Computed values

fluorinated monoclinic ZrO2(-111), with 18.0 F per nm², etch step HBr(g) → Br (on 1 Zr) + H (on 1 O), with the surface's Zr-F and Zr-F formed, and O-Zr and Zr-F parted (HBr splitting its H-Br bond, starting over Zr and O), 1.33 nm² cell by r2SCAN+rVV10 (remark: the saddle covers only a later part of the step; the surface is metastable, as it has a lower form; charges from the smooth valence density) => q_Bader(TS) summed over the atoms from the gas 0.05 e